wurtzite gallium nitride, Os_{Ga} center, N↑ − N↓ equivalent to 0 μB at q = +1 and 1 μB at q = 0 by DD-r2SCAN + one-dimensional multiphonon theory with HSE06 coupling (remark: other routes probably dominate; such values missed their lab check badly, and real capture can be far faster) => electron capture cross-section σn at 300 K via direct multiphonon emission, defect charge q = +1 before capture 1.4e-14 cm²
monoclinic hafnium oxide, C_{i} center, N↑ − N↓ equivalent to 0 μB at q = +2 and 1 μB at q = +1 by HSE06 + one-dimensional multiphonon theory (remark: other routes probably dominate; depends on where the coupling is taken; such values missed their lab check badly, and real capture can be far faster) => electron capture cross-section σn at 300 K via direct multiphonon emission, defect charge q = +2 before capture 6.1e-16 cm², electron capture cross-section σn at 150 K via direct multiphonon emission, defect charge q = +2 before capture 6.4e-16 cm², electron capture cross-section σn at 450 K via direct multiphonon emission, defect charge q = +2 before capture 8.2e-16 cm², direct multiphonon rate coefficient for electron capture at T = 300 K into the defect with initial charge q = +2 5.7e-09 cm³/s, activation energy of the electron capture cross-section near 300 K, charge state +2 0.01 eV